interstitial H in amorphous In-Ti oxide (In:Ti = 5:1), 155-atom sample no. 5
functional: DFT-r2SCAN
remark: a learned potential made the glass; not checked against measurements
average site energy over all O sites, referenced to the lowest-energy configuration found, q = +1: 0.95 eV
standard deviation of the energy distribution over all O sites, +1 charge state: 0.35 eV